Compound  Space group  System  Method  Computed energy band gap [eV]
orthorhombic Ni4ZrHf2Si4  Immm  +1% uniaxial strain along [001]  HSE06  0.0
tetragonal RbCO  I4/mmm  -  HSE03  3.3
rhombohedral Na2CsSb  R3m  -  HSE06  0.7
monoclinic Pb6S2SeTe3  C2/m  +0.75% biaxial strain in the (001) plane  MN12-SX  1.3